beta-lithium orthovanadate, element: V
functional: r²SCAN-L
change of ⁵¹V's mean shielding with volume: -5.13 ppm per %
largest span of ⁵¹V's shielding: 36 ppm